Relaxed structures from a DFT study of the reaction O-Ta(NtBu)(NEtMe)2* + H2O → O-Ta(NtBu)(NEtMe)(OH)* + HNEtMe (co-reactant's ligand exchange; following O-H* + Ta(NtBu)(NEtMe)3 → O-Ta(NtBu)(NEtMe)2* + HNEtMe; the grafted Ta is bonded to one O of the surface) on α-cristobalite SiO2(101) with 4.9 single silanols per nm²

They can include metastable forms, forms that only their symmetry keeps from distorting, and reference structures, such as a clean host or a free molecule. Many lattices were held, and may come from another functional. Learned potentials proposed many of the starting structures, and made any amorphous part.

A slab (10 C, 40 H, 3 N, 64 O, 32 Si and 1 Ta atoms), relaxed in r2SCAN+rVV10 with the first 40 atoms held:
150
Lattice="12.8567 0 0 -2.0524 12.6918 0 0 0 27.5" pbc="T T F"
H 7.08 2.814 6
H 3.353 5.987 6
H -0.375 9.16 6
H 8.755 12.333 6
H 1.73 0.184 6.474
H 10.859 3.357 6.474
H 7.132 6.53 6.474
H 3.405 9.703 6.474
O 5.86 1.102 7.332
O 2.133 4.275 7.332
O 11.262 7.448 7.332
O 7.535 10.621 7.332
Si 6.589 2.542 7.355
Si 2.862 5.715 7.355
Si -0.866 8.888 7.355
Si 8.264 12.061 7.355
Si 2.254 0.294 7.843
O 9.266 0.518 7.774
Si 11.383 3.467 7.843
O 5.539 3.691 7.774
Si 7.656 6.64 7.843
O 1.812 6.864 7.774
Si 3.929 9.813 7.843
O 10.942 10.037 7.774
O 0 2.816 7.898
O 9.129 5.989 7.898
O 5.402 9.162 7.898
O 1.675 12.335 7.898
Si 5.232 0.017 8.345
O 2.383 1.84 8.29
Si 1.505 3.19 8.345
O 11.512 5.013 8.29
Si 10.634 6.363 8.345
O 7.785 8.186 8.29
Si 6.907 9.536 8.345
O 4.058 11.358 8.29
O 7.806 2.577 8.414
O 4.078 5.75 8.414
O 0.351 8.923 8.414
O 9.48 12.096 8.414
Si 9.102 1.719 8.847
O 10.41 2.668 8.869
Si 5.38 4.893 8.853
O 6.682 5.849 8.865
Si 1.651 8.066 8.858
O 2.955 9.019 8.866
Si 10.777 11.24 8.852
O -0.773 12.191 8.869
O 5.235 0.614 9.848
O 1.537 3.804 9.836
O 10.674 7.007 9.822
O 6.963 10.187 9.815
O 8.855 1.147 10.336
O 5.207 4.324 10.355
O 1.459 7.509 10.364
O 10.548 10.69 10.354
O 9.286 5.265 11.207
O 5.481 8.492 11.162
Si 6.269 9.907 11.235
Si 4.608 0.394 11.322
O 0.143 2.117 11.296
Si 0.915 3.547 11.299
Si 10.018 6.709 11.259
O 1.741 11.686 11.351
O -0.131 4.739 11.625
O 8.951 7.871 11.607
O 5.246 11.109 11.56
O 3.634 1.632 11.669
Si 9.389 1.308 11.851
Si 5.704 4.541 11.883
Si 1.938 7.702 11.903
Si 11.042 10.828 11.888
O 10.861 0.656 11.97
O 7.18 3.929 12.118
O 3.421 7.098 12.118
O -0.345 10.2 12.057
O 9.537 2.859 12.282
O 5.819 6.111 12.255
Si 4.969 7.48 12.328
O 2.031 9.254 12.335
O 5.797 0.387 12.425
Si 12.372 1.075 12.358
O 2.075 3.593 12.415
Si 8.735 4.259 12.36
O 11.176 6.745 12.389
O 7.418 9.89 12.375
Si 1.172 10.624 12.442
O -1.718 12.372 12.381
Si 8.726 9.012 12.734
Si 5.064 12.2 12.746
O 8.38 0.518 12.835
Si 3.408 2.757 12.822
Si -0.361 5.879 12.753
O 0.908 6.875 12.844
O 10.005 9.996 12.817
O 4.673 3.775 12.853
O 12.454 1.853 13.793
O 8.97 4.969 13.814
O 5.193 8.226 13.765
O 1.265 11.258 13.912
H 9.888 4.957 14.13
H 6.098 8.218 14.11
H 4.783 10.468 14.123
O -0.72 5.166 14.177
O 8.382 8.303 14.164
O 4.903 11.427 14.163
O 3.118 2.129 14.266
H -0.312 4.304 14.329
H 8.679 7.39 14.273
H 12.217 1.358 14.581
H 3.749 1.586 14.805
H 9.631 12.072 15.144
H 1.196 0.064 15.209
H 3.136 8.142 15.188
H 10.604 10.605 15.166
C 10.333 11.488 15.749
H 6.267 0.13 15.777
Ta 1.479 11.549 15.83
H 6.048 1.852 16.086
H 5.009 9.66 16.092
C -1.284 12.295 16.117
H 1.769 7.726 16.241
C 2.842 7.936 16.219
N 4.32 0.678 16.286
C 5.773 0.844 16.439
H 3.381 7.045 16.557
N 2.436 10.285 16.629
H 9.792 11.163 16.64
H 0.488 0.439 16.782
H 2.516 1.625 16.844
N -0.241 11.496 16.762
H 3.954 2.631 17.003
C 3.569 1.61 17.133
C 3.161 9.14 17.113
C 4.666 9.427 17.101
H 5.222 8.556 17.461
H 4.9 10.28 17.743
H -1.371 9.998 17.758
C 6.278 0.641 17.862
H 7.371 0.63 17.873
C -0.67 10.815 17.969
H 3.631 1.352 18.197
H 3.868 12.373 18.249
H 5.946 1.433 18.537
H 0.199 10.401 18.477
H 1.656 8.591 18.579
C 2.718 8.845 18.552
H -1.173 11.52 18.647
H 3.282 8.001 18.96
H 2.886 9.717 19.19

A slab (10 C, 40 H, 3 N, 64 O, 32 Si and 1 Ta atoms), relaxed in r2SCAN+rVV10 with the first 40 atoms held:
150
Lattice="12.8567 0 0 -2.0524 12.6918 0 0 0 27.5" pbc="T T F"
H 7.08 2.814 6
H 3.353 5.987 6
H -0.375 9.16 6
H 8.755 12.333 6
H 1.73 0.184 6.474
H 10.859 3.357 6.474
H 7.132 6.53 6.474
H 3.405 9.703 6.474
O 5.86 1.102 7.332
O 2.133 4.275 7.332
O 11.262 7.448 7.332
O 7.535 10.621 7.332
Si 6.589 2.542 7.355
Si 2.862 5.715 7.355
Si -0.866 8.888 7.355
Si 8.264 12.061 7.355
Si 2.254 0.294 7.843
O 9.266 0.518 7.774
Si 11.383 3.467 7.843
O 5.539 3.691 7.774
Si 7.656 6.64 7.843
O 1.812 6.864 7.774
Si 3.929 9.813 7.843
O 10.942 10.037 7.774
O 0 2.816 7.898
O 9.129 5.989 7.898
O 5.402 9.162 7.898
O 1.675 12.335 7.898
Si 5.232 0.017 8.345
O 2.383 1.84 8.29
Si 1.505 3.19 8.345
O 11.512 5.013 8.29
Si 10.634 6.363 8.345
O 7.785 8.186 8.29
Si 6.907 9.536 8.345
O 4.058 11.358 8.29
O 7.806 2.577 8.414
O 4.078 5.75 8.414
O 0.351 8.923 8.414
O 9.48 12.096 8.414
Si 1.649 8.065 8.848
Si 10.777 11.239 8.845
Si 9.108 1.718 8.855
O 10.408 2.677 8.866
Si 5.378 4.894 8.854
O 6.682 5.848 8.867
O 2.954 9.019 8.868
O -0.773 12.19 8.868
O 5.257 0.661 9.827
O 1.543 3.827 9.825
O 10.649 6.989 9.834
O 6.935 10.164 9.832
O 1.43 7.477 10.335
O 10.543 10.654 10.329
O 8.946 1.128 10.352
O 5.183 4.335 10.357
O 0.134 2.11 11.226
O 1.839 11.631 11.233
Si 4.637 0.377 11.289
Si 0.892 3.54 11.267
O 9.252 5.305 11.286
Si 10.021 6.73 11.298
O 5.53 8.479 11.277
Si 6.324 9.893 11.297
O -0.147 4.722 11.624
O 3.598 1.553 11.677
O 9.003 7.923 11.672
O 5.294 11.077 11.676
Si -1.738 10.822 11.829
Si 9.449 1.32 11.883
Si 5.692 4.508 11.886
Si 1.964 7.643 11.851
O -0.27 10.162 11.927
O 3.438 7.009 12.005
O 10.927 0.708 12.118
O 7.159 3.868 12.075
O -1.586 12.38 12.238
O 9.552 2.882 12.272
O 5.807 6.058 12.33
O 2.102 9.199 12.274
Si 1.247 10.572 12.309
O 5.819 0.404 12.392
Si 12.481 1.061 12.359
O 2.052 3.559 12.392
Si 8.695 4.248 12.388
O 11.208 6.742 12.399
Si 4.957 7.429 12.374
O 7.502 9.91 12.401
O 8.415 0.526 12.838
Si 3.377 2.719 12.783
O 4.655 3.708 12.835
Si -0.342 5.865 12.756
O 0.941 6.85 12.822
Si 8.832 9.077 12.804
O 10.117 10.06 12.838
Si 5.079 12.231 12.788
O -0.134 1.72 13.835
O 1.335 11.227 13.769
O 8.803 4.878 13.88
O 5.127 8.047 13.869
H 4.916 8.977 14.02
H 0.777 1.663 14.166
O 3.027 2.106 14.245
H 9.688 5.079 14.209
O -0.64 5.171 14.2
O 4.836 11.492 14.217
H -0.348 4.258 14.31
O 8.708 8.469 14.297
H 7.955 7.894 14.468
H 5.804 2.427 14.65
H 3.674 1.549 14.724
H 4.223 11.938 14.83
H 7.159 1.338 15.005
H 2.548 7.922 14.989
H -1.108 10.599 15.237
C 6.434 2.026 15.446
H 10.644 11.955 15.397
H 1.277 6.882 15.649
Ta 1.488 11.688 15.635
H 0.444 9.153 15.681
H 6.999 2.86 15.871
C 1.983 7.679 15.893
C -1.415 11.405 15.913
N 4.725 0.315 15.992
N -0.298 12.301 16.213
C 1.234 8.901 16.406
C 5.606 1.341 16.54
H 0.411 1.168 16.567
H 4.093 2.91 16.562
H 2.683 7.296 16.638
N 2.083 10.081 16.605
H 2.108 1.562 16.842
H 11.018 10.938 16.811
C 1.354 0.784 16.982
H 3.907 9.152 17.149
H 5.103 12.6 17.068
C 4.754 2.393 17.262
H 0.716 8.658 17.348
C 6.558 0.69 17.547
C 3.167 9.859 17.544
H 5.401 3.139 17.732
H 3.675 10.799 17.752
H 7.244 1.438 17.955
H 4.146 1.921 18.038
H 5.998 0.248 18.376
C 1.182 0.498 18.469
H 2.784 9.451 18.491
H -1.627 12.422 18.647
H 2.126 0.151 18.9
H 0.872 1.402 19

A slab (7 C, 33 H, 2 N, 65 O, 32 Si and 1 Ta atoms), relaxed in r2SCAN+rVV10 with the first 40 atoms held:
140
Lattice="12.8567 0 0 -2.0524 12.6918 0 0 0 27.5" pbc="T T F"
H 7.08 2.814 6
H 3.353 5.987 6
H -0.375 9.16 6
H 8.755 12.333 6
H 1.73 0.184 6.474
H 10.859 3.357 6.474
H 7.132 6.53 6.474
H 3.405 9.703 6.474
O 5.86 1.102 7.332
O 2.133 4.275 7.332
O 11.262 7.448 7.332
O 7.535 10.621 7.332
Si 6.589 2.542 7.355
Si 2.862 5.715 7.355
Si -0.866 8.888 7.355
Si 8.264 12.061 7.355
Si 2.254 0.295 7.843
O 9.267 0.518 7.773
Si 11.383 3.467 7.843
O 5.539 3.691 7.773
Si 7.656 6.64 7.843
O 1.812 6.864 7.773
Si 3.929 9.813 7.843
O 10.941 10.037 7.773
O 0 2.816 7.898
O 9.129 5.989 7.898
O 5.402 9.162 7.898
O 1.675 12.335 7.898
Si 5.232 0.017 8.345
O 2.383 1.84 8.29
Si 1.505 3.19 8.345
O 11.512 5.013 8.29
Si 10.634 6.363 8.345
O 7.785 8.186 8.29
Si 6.907 9.536 8.345
O 4.058 11.358 8.29
O 7.806 2.577 8.414
O 4.078 5.75 8.414
O 0.351 8.923 8.414
O 9.481 12.096 8.414
Si 9.107 1.72 8.853
O 10.408 2.677 8.864
Si 5.378 4.891 8.854
O 6.68 5.85 8.865
Si 1.651 8.064 8.851
O 2.954 9.02 8.866
Si 10.78 11.238 8.851
O -0.775 12.193 8.866
O 5.236 0.697 9.805
O 1.528 3.827 9.828
O 10.656 7.007 9.824
O 6.913 10.161 9.834
O 1.461 7.465 10.341
O 10.572 10.655 10.342
O 8.937 1.147 10.357
O 5.191 4.318 10.353
Si 4.556 0.444 11.243
O 9.176 5.361 11.236
O 1.746 11.704 11.174
O 0.068 2.178 11.252
Si 0.866 3.589 11.277
Si 9.976 6.77 11.261
O 5.458 8.541 11.316
Si 6.258 9.95 11.289
O 3.536 1.635 11.614
O -0.147 4.808 11.604
O 8.964 7.984 11.593
O 5.256 11.175 11.613
Si 9.417 1.378 11.89
Si 5.657 4.526 11.891
Si 1.928 7.702 11.874
Si 11.078 10.866 11.867
O 7.132 3.921 12.146
O -0.304 10.247 12.071
O 10.879 0.763 12.17
O 3.391 7.078 12.153
O 2.067 9.271 12.205
O -1.659 12.431 12.238
O 5.747 0.491 12.337
O 9.525 2.947 12.253
O 5.776 6.096 12.265
Si 1.242 10.661 12.318
Si 12.436 1.124 12.391
O 2.01 3.601 12.418
Si 8.676 4.315 12.377
O 11.131 6.78 12.396
Si 4.932 7.463 12.412
O 7.432 9.979 12.405
Si -0.393 5.931 12.747
Si 8.751 9.104 12.747
Si 5.007 12.338 12.711
O 8.353 0.604 12.838
Si 3.334 2.739 12.795
O 4.609 3.744 12.838
O 0.864 6.948 12.837
O 10.032 10.087 12.833
O 1.543 11.335 13.732
O 8.907 4.998 13.841
O -0.16 1.776 13.86
O 5.128 8.091 13.912
H 0.755 1.733 14.18
O 2.999 2.06 14.219
H 9.813 4.947 14.18
O -0.737 5.222 14.175
H 6.046 8.105 14.223
O 8.403 8.381 14.167
O 4.604 11.677 14.153
H 8.775 7.504 14.319
H -0.309 4.38 14.367
H 5.183 11.059 14.613
H 3.609 1.455 14.717
H -0.843 9.801 14.749
H 5.769 2.658 14.871
H 7.086 1.519 15.208
H -1.023 8.221 15.527
H 4.047 9.283 15.503
Ta 2.433 11.386 15.461
C 6.361 2.197 15.666
C -0.831 9.283 15.711
H 1.287 8.946 15.802
N 4.71 0.424 15.941
O 3.713 10.033 16.012
H 6.913 2.99 16.18
H 11.204 9.671 16.317
C 0.518 9.457 16.399
H 3.86 2.909 16.571
N 0.922 10.853 16.58
C 5.464 1.442 16.654
H -0.935 11.7 17.15
H 7.033 0.071 17.262
C 4.491 2.423 17.319
H 0.518 8.951 17.377
C 0.096 11.593 17.511
C 6.333 0.773 17.725
H 0.512 12.59 17.65
H 5.042 3.196 17.864
H 3.845 1.898 18.028
H 6.91 1.516 18.285
H 5.708 0.218 18.43
H 0.056 11.084 18.486

A slab (7 C, 33 H, 2 N, 65 O, 32 Si and 1 Ta atoms), relaxed in r2SCAN+rVV10 with the first 40 atoms held:
140
Lattice="12.8567 0 0 -2.0524 12.6918 0 0 0 27.5" pbc="T T F"
H 7.08 2.814 6
H 3.353 5.987 6
H -0.375 9.16 6
H 8.755 12.333 6
H 1.73 0.184 6.474
H 10.859 3.357 6.474
H 7.132 6.53 6.474
H 3.405 9.703 6.474
O 5.86 1.102 7.332
O 2.133 4.275 7.332
O 11.262 7.448 7.332
O 7.535 10.621 7.332
Si 6.589 2.542 7.355
Si 2.862 5.715 7.355
Si -0.866 8.888 7.355
Si 8.264 12.061 7.355
Si 2.254 0.295 7.843
O 9.267 0.518 7.773
Si 11.383 3.467 7.843
O 5.539 3.691 7.773
Si 7.656 6.64 7.843
O 1.812 6.864 7.773
Si 3.929 9.813 7.843
O 10.941 10.037 7.773
O 0 2.816 7.898
O 9.129 5.989 7.898
O 5.402 9.162 7.898
O 1.675 12.335 7.898
Si 5.232 0.017 8.345
O 2.383 1.84 8.29
Si 1.505 3.19 8.345
O 11.512 5.013 8.29
Si 10.634 6.363 8.345
O 7.785 8.186 8.29
Si 6.907 9.536 8.345
O 4.058 11.358 8.29
O 7.806 2.577 8.414
O 4.078 5.75 8.414
O 0.351 8.923 8.414
O 9.481 12.096 8.414
Si 9.107 1.72 8.856
O 10.408 2.677 8.866
Si 5.378 4.892 8.853
O 6.681 5.848 8.865
Si 1.65 8.064 8.852
O 2.954 9.02 8.866
Si 10.782 11.238 8.853
O -0.775 12.197 8.865
O 5.233 0.689 9.809
O 1.519 3.84 9.819
O 10.657 7.002 9.826
O 6.914 10.174 9.83
O 1.452 7.472 10.342
O 10.601 10.652 10.348
O 8.934 1.151 10.363
O 5.186 4.315 10.351
O 0.057 2.189 11.247
O 9.187 5.346 11.241
O 1.732 11.722 11.216
Si 4.551 0.457 11.25
Si 0.845 3.606 11.26
Si 9.975 6.763 11.262
O 5.461 8.522 11.262
Si 6.253 9.933 11.278
O 3.542 1.663 11.603
O -0.174 4.82 11.582
O 8.958 7.975 11.585
O 5.233 11.139 11.628
Si 9.402 1.365 11.903
Si 5.649 4.533 11.888
Si 1.925 7.708 11.873
Si 11.082 10.873 11.881
O 7.122 3.925 12.146
O 3.39 7.082 12.13
O -0.302 10.273 12.144
O 10.872 0.771 12.185
O 2.059 9.276 12.212
O -1.67 12.443 12.241
O 5.751 0.495 12.34
O 9.494 2.931 12.287
O 5.775 6.1 12.256
Si 12.43 1.138 12.392
O 1.999 3.641 12.388
Si 8.665 4.312 12.383
O 11.125 6.788 12.402
Si 4.932 7.47 12.386
O 7.421 9.959 12.401
Si 1.255 10.673 12.368
Si -0.397 5.933 12.739
Si 8.748 9.094 12.741
Si 4.99 12.31 12.714
O 8.348 0.559 12.84
Si 3.311 2.77 12.776
O 4.599 3.759 12.844
O 0.863 6.944 12.833
O 10.02 10.091 12.826
O 8.894 5.013 13.842
O 1.596 11.329 13.785
O -0.149 1.799 13.855
O 5.13 8.13 13.861
H 0.777 1.774 14.151
O 2.939 2.091 14.188
H 9.803 4.965 14.175
O -0.732 5.205 14.16
H 6.032 8.13 14.207
O 8.432 8.36 14.163
O 4.561 11.641 14.158
H -0.323 4.346 14.323
H 8.733 7.448 14.257
H 6.354 2.572 14.478
H 5.036 10.885 14.532
H 3.625 1.587 14.726
H -0.857 10.459 14.872
H 7.433 1.422 15.291
C 6.749 2.26 15.448
Ta 2.51 11.73 15.472
H -1.177 8.908 15.659
N 4.819 0.81 15.75
H 4.371 3.54 15.768
C -0.9 9.951 15.837
H 7.318 3.095 15.869
H 1.176 9.421 15.97
O 3.799 10.54 16.315
C 5.609 1.856 16.389
H 11.164 10.409 16.432
C 0.453 10.03 16.534
N 0.981 11.393 16.642
C 4.735 3.079 16.688
H 3.625 10.082 17.14
H -0.806 12.418 17.127
H 5.315 3.825 17.239
H 3.871 2.797 17.296
H 6.805 0.432 17.506
H 0.396 9.58 17.537
C 0.211 12.261 17.509
H 2.755 0.539 17.578
C 6.19 1.315 17.7
H 6.812 2.069 18.193
H 5.384 1.031 18.385
H 0.126 11.832 18.518

A slab (7 C, 33 H, 2 N, 65 O, 32 Si and 1 Ta atoms), relaxed in r2SCAN+rVV10 with the first 40 atoms held:
140
Lattice="12.8567 0 0 -2.0524 12.6918 0 0 0 27.5" pbc="T T F"
H 7.08 2.814 6
H 3.353 5.987 6
H -0.375 9.16 6
H 8.755 12.333 6
H 1.73 0.184 6.474
H 10.859 3.357 6.474
H 7.132 6.53 6.474
H 3.405 9.703 6.474
O 5.86 1.102 7.332
O 2.133 4.275 7.332
O 11.262 7.448 7.332
O 7.535 10.621 7.332
Si 6.589 2.542 7.355
Si 2.862 5.715 7.355
Si -0.866 8.888 7.355
Si 8.264 12.061 7.355
Si 2.254 0.295 7.843
O 9.267 0.518 7.773
Si 11.383 3.467 7.843
O 5.539 3.691 7.773
Si 7.656 6.64 7.843
O 1.812 6.864 7.773
Si 3.929 9.813 7.843
O 10.941 10.037 7.773
O 0 2.816 7.898
O 9.129 5.989 7.898
O 5.402 9.162 7.898
O 1.675 12.335 7.898
Si 5.232 0.017 8.345
O 2.383 1.84 8.29
Si 1.505 3.19 8.345
O 11.512 5.013 8.29
Si 10.634 6.363 8.345
O 7.785 8.186 8.29
Si 6.907 9.536 8.345
O 4.058 11.358 8.29
O 7.806 2.577 8.414
O 4.078 5.75 8.414
O 0.351 8.923 8.414
O 9.481 12.096 8.414
Si 9.106 1.721 8.853
O 10.408 2.676 8.865
Si 5.379 4.892 8.853
O 6.68 5.85 8.865
Si 1.651 8.064 8.852
O 2.954 9.02 8.866
Si 10.779 11.238 8.853
O -0.774 12.192 8.866
O 5.24 0.694 9.807
O 1.533 3.822 9.829
O 10.656 7.006 9.824
O 6.917 10.16 9.834
O 1.461 7.469 10.343
O 10.567 10.665 10.349
O 8.924 1.15 10.355
O 5.192 4.319 10.352
Si 4.553 0.432 11.241
O 0.068 2.163 11.241
O 9.179 5.351 11.232
O 1.744 11.692 11.159
Si 0.865 3.575 11.274
Si 9.977 6.761 11.261
O 5.459 8.535 11.307
Si 6.259 9.943 11.286
O 3.536 1.625 11.611
O -0.15 4.794 11.597
O 8.964 7.975 11.593
O 5.255 11.167 11.608
Si 9.404 1.373 11.888
Si 5.655 4.525 11.891
Si 1.922 7.699 11.879
Si 11.07 10.864 11.877
O 7.13 3.922 12.148
O -0.312 10.247 12.074
O 10.867 0.754 12.151
O 3.389 7.083 12.156
O 2.053 9.268 12.223
O 5.738 0.47 12.344
O 9.517 2.94 12.261
O 5.772 6.094 12.269
Si 1.234 10.662 12.314
O -1.672 12.427 12.267
Si 12.42 1.122 12.385
O 2.004 3.583 12.42
Si 8.674 4.312 12.378
O 11.133 6.769 12.393
Si 4.931 7.464 12.41
O 7.43 9.971 12.405
Si -0.394 5.913 12.743
Si 8.747 9.091 12.749
Si 5.003 12.323 12.711
O 8.344 0.595 12.837
Si 3.335 2.729 12.792
O 4.605 3.739 12.833
O 0.862 6.93 12.835
O 10.029 10.075 12.842
O 1.535 11.365 13.714
O -0.204 1.804 13.846
O 8.908 5.004 13.838
O 5.136 8.102 13.905
H 0.696 1.731 14.2
O 3.017 2.05 14.219
H 9.815 4.955 14.176
O -0.74 5.191 14.163
H 6.054 8.101 14.217
O 8.397 8.36 14.164
O 4.612 11.643 14.151
H -0.344 4.326 14.327
H 8.745 7.47 14.299
H 5.207 11.014 14.575
H 3.644 1.457 14.713
H 5.87 2.632 14.818
H 7.163 1.491 15.233
Ta 2.413 11.416 15.445
H 3.998 9.28 15.469
C 6.432 2.191 15.646
H 0.918 9.075 15.647
H -0.706 9.767 15.761
N 4.749 0.448 15.921
H 1.544 0.609 15.892
O 3.587 9.976 15.997
H -1.661 11.958 16.002
H 6.976 2.994 16.152
C 0.26 9.683 16.279
H 3.93 2.979 16.457
N 0.852 10.989 16.539
C 5.495 1.474 16.626
C -1.016 12.623 16.583
H 0.399 0.525 17.245
C 4.519 2.489 17.235
H 0.107 9.128 17.214
H 7.018 0.094 17.319
C 0.028 11.849 17.378
C 6.32 0.823 17.741
H 5.066 3.256 17.791
H 3.831 1.99 17.923
H 0.686 12.553 17.894
H -0.459 11.233 18.148
H 6.894 1.571 18.296
H 5.663 0.3 18.443

A slab (7 C, 33 H, 2 N, 65 O, 32 Si and 1 Ta atoms), relaxed in r2SCAN+rVV10 with the first 40 atoms held:
140
Lattice="12.8567 0 0 -2.0524 12.6918 0 0 0 27.5" pbc="T T F"
H 7.08 2.814 6
H 3.353 5.987 6
H -0.375 9.16 6
H 8.755 12.333 6
H 1.73 0.184 6.474
H 10.859 3.357 6.474
H 7.132 6.53 6.474
H 3.405 9.703 6.474
O 5.86 1.102 7.332
O 2.133 4.275 7.332
O 11.262 7.448 7.332
O 7.535 10.621 7.332
Si 6.589 2.542 7.355
Si 2.862 5.715 7.355
Si -0.866 8.888 7.355
Si 8.264 12.061 7.355
Si 2.254 0.294 7.843
O 9.266 0.518 7.774
Si 11.383 3.467 7.843
O 5.539 3.691 7.774
Si 7.656 6.64 7.843
O 1.812 6.864 7.774
Si 3.929 9.813 7.843
O 10.942 10.037 7.774
O 0 2.816 7.898
O 9.129 5.989 7.898
O 5.402 9.162 7.898
O 1.675 12.335 7.898
Si 5.232 0.017 8.345
O 2.383 1.84 8.29
Si 1.505 3.19 8.345
O 11.512 5.013 8.29
Si 10.634 6.363 8.345
O 7.785 8.186 8.29
Si 6.907 9.536 8.345
O 4.058 11.358 8.29
O 7.806 2.577 8.414
O 4.078 5.75 8.414
O 0.351 8.923 8.414
O 9.48 12.096 8.414
Si 10.776 11.242 8.847
Si 9.103 1.716 8.856
O 10.408 2.672 8.866
Si 5.379 4.894 8.852
O 6.683 5.847 8.868
Si 1.649 8.067 8.855
O 2.958 9.015 8.868
O -0.771 12.189 8.869
O 5.302 0.678 9.811
O 1.542 3.797 9.84
O 10.654 6.983 9.837
O 6.934 10.159 9.834
O 8.906 1.125 10.347
O 10.529 10.691 10.344
O 5.177 4.33 10.354
O 1.43 7.519 10.36
O 1.893 11.566 11.108
Si 4.66 0.323 11.241
O 0.106 2.098 11.261
Si 0.894 3.511 11.284
O 9.291 5.272 11.291
Si 10.04 6.709 11.304
O 5.569 8.44 11.278
Si 6.333 9.871 11.301
O 3.58 1.476 11.602
O -0.113 4.714 11.646
O 9.009 7.891 11.686
O 5.289 11.037 11.693
Si -1.749 10.834 11.845
Si 9.419 1.287 11.877
Si 5.696 4.477 11.882
Si 1.956 7.675 11.885
O -0.268 10.203 11.899
O 3.436 7.052 12.017
O 10.895 0.654 12.057
O 7.172 3.861 12.054
O 9.546 2.844 12.286
Si 1.25 10.621 12.266
O -1.622 12.377 12.333
O 5.805 0.369 12.375
Si 12.423 1.056 12.388
O 2.077 3.498 12.399
Si 8.708 4.223 12.388
O 5.768 6.017 12.363
O 11.23 6.73 12.401
Si 4.966 7.417 12.387
O 2.063 9.223 12.355
O 7.52 9.898 12.397
Si 3.406 2.635 12.702
O 8.393 0.493 12.843
O 4.677 3.616 12.808
Si -0.323 5.854 12.779
O 0.954 6.845 12.849
Si 8.838 9.053 12.809
O 10.134 10.022 12.843
Si 5.056 12.195 12.803
O 1.335 11.475 13.619
O -0.258 1.778 13.835
O 8.797 4.857 13.879
O 5.166 8.041 13.875
H 4.914 8.96 14.037
O 3.172 1.858 14.142
O -0.617 5.137 14.212
H 9.671 5.085 14.217
O 4.78 11.478 14.229
H -0.453 4.186 14.252
O 8.706 8.454 14.306
H 0.312 1.359 14.514
H 7.91 7.949 14.501
H 0.238 8.808 14.64
H 2.501 2.243 14.727
H 4.058 11.848 14.784
H 11.391 8.487 15.012
H 7.013 1.378 15.118
H -1.119 10.883 15.155
H 5.686 2.53 15.343
Ta 1.112 12.392 15.308
C -0.519 8.842 15.428
O 1.56 0.843 15.751
C 6.41 1.899 15.865
N 4.759 0.117 16.015
C -0.687 10.26 15.955
H -0.218 8.149 16.217
H 7.08 2.544 16.441
N 0.562 10.885 16.413
H 1.07 0.616 16.547
H 5.239 12.119 16.71
C 5.696 0.906 16.792
H -1.423 10.275 16.776
H 1.534 9.216 17.276
H 4.195 2.351 17.399
C 1.18 10.22 17.541
C 4.671 12.677 17.459
C 4.92 1.677 17.866
H 2.033 10.805 17.882
H 7.427 0.574 18.055
H 4.175 11.962 18.121
H 0.465 10.114 18.37
H 4.378 0.98 18.513
H 5.595 2.274 18.487
